First-principles data

Au<sub>2</sub>CuSn<sub>3</sub> (C2/m) ((001)-plane biaxial strain: +0.5%) was studied in DFT-PBE, where its V/N equals 22 Å3/atom.

Within DFT-PBEsol, bismuth titanium aluminum oxide (Bi2TiAlO6) (Fm-3m) (at 9 GPa) is found to have a V/N of 11 Å3/atom.